Calculated properties

## SmTiNi (P4/nmm)
r2SCAN meta-GGA results
density: 7.22 g cm⁻³
decomposition energy ΔEd (compound minus competing phases): -32 meV per atom
electronic density of states at the Fermi level N(EF): 0.80 per eV per atom

## intermetallic Sc5Ga3 (P6_3/mcm, no. 193)
r2SCAN meta-GGA results
density: 4.29 g cm⁻³
energy of cohesion: 4.17 eV/atom

## Ag7Ba16NaO32Sc8 (I4/mmm, no. 139)
r2SCAN meta-GGA results
density: 5.56 g cm⁻³
decomposition energy ΔEd (compound minus competing phases): 17 meV per atom
energy of cohesion: 5.48 eV/atom

## CaNiGe (P4/nmm)
revTPSS results
density: 5.05 g cm⁻³
electronic density of states at the Fermi level N(EF): 0.70 per eV per atom

## cesium erbium zinc oxide (CsErZnO3) (Cmcm, no. 63)
r2SCAN meta-GGA results
density: 6.45 g cm⁻³
decomposition energy ΔEd (compound minus competing phases): 24 meV per atom

## Ga24OsB7N32 (P1)
r2SCAN meta-GGA results
density: 6.00 g cm⁻³
decomposition energy ΔEd (compound minus competing phases): 269 meV per atom
energy of cohesion: 4.79 eV/atom

## Y7TaPd40Sn8 (I4/mmm)
DFT (PBEsol) results
density: 10.24 g cm⁻³
decomposition energy ΔEd (compound minus competing phases): 41 meV per atom
electronic density of states at the Fermi level N(EF): 0.17 per eV per atom

## CoPt8 (I4/mmm)
r2SCAN meta-GGA results
density: 20.00 g cm⁻³
decomposition energy ΔEd (compound minus competing phases): -6 meV per atom
energy of cohesion: 5.63 eV/atom
electronic density of states at the Fermi level N(EF): 1.04 per eV per atom